Computed values

TiMoN (space group I-4m2) / PBE / ΔHf -0.82 eV per atom
Ruddlesden-Popper Ba2ZrO4(001) surface, t_film = 20.2 Å / PBEsol / electron affinity (EA) 0.93 eV
ordered InTe0.5Se0.5 (space group P3m1, #156), isolated sheet, 1L / HSE06@PBE / computed bandgap 1.79 eV
A-type Lu2O3 (space group P-3m1), (0001) surface, 17.3 Å film / PBE / electron affinity (EA) 2.67 eV [experimental value: Lu2O3 (Ia-3): electron affinity 2 eV]
Ta3NbC4 (space group P-6m2) / PBE / DOS within ~0.4 eV of EF 0.398 states/eV per atom
ordered CdSe0.25Te0.75 (space group Pmm2, #25), chlorine-for-selenium substitution, 1 of 4 replaced / PBEsol / substitutional energy 0.52 eV
K2CaC2O6 (space group C2/m, #12), neutral potassium monovacancy, 33-atom simulation cell / r²SCAN / average outward displacement of the defect's nearest neighbors 0.128 Å / maximum displacement of a host atom from its unrelaxed position 0.284 Å
IrCuAl4 (space group I422) / PBE / average volume per atom 15.4 Å³ per atom
InGaO3 (space group Cm, #8) / LDA (remark: doubtful: it includes the strain energy of another functional's geometry) / ΔHf -1.93 eV per atom
GaSbP6 (space group R3m, #160), (0001) biaxial strain ε∥ = +2%, ordered-cell indexing / PBEsol / DOS within ~0.4 eV of EF 0.194 states/eV per atom
ordered Hf0.5Zr0.5N (space group P-6m2, #187), neutral hafnium monovacancy, biaxial ε∥ = -1.2% on (0001), 36 atoms/cell / PBEsol / average outward displacement of the defect's nearest neighbors 0.097 Å / maximum displacement of a host atom from its unrelaxed position 0.100 Å
heazlewoodite (nickel subsulfide), (0001) facet, t_film = 9.3 Å / PBEsol / surface energy σ 1.55 J/m2